Simulation summary

With HSE06 hybrid DFT, we obtain for Bi3Se2S2Cl (space group C2/m) a theoretical energy band gap of 1.1 eV.
Calculations on Na₂PdP₂O₇ (space group Imm2) with r²SCAN+rVV10 yield a theoretical energy band gap of 2.0 eV.
Calculations on MgMo₂CH₄ (space group R-3m) with r2SCAN meta-GGA yield a theoretical energy band gap of 0.0 eV.
With HSE06 hybrid DFT, we obtain for chlorine(IV) oxide (space group P-1) a theoretical energy band gap of 0.8 eV.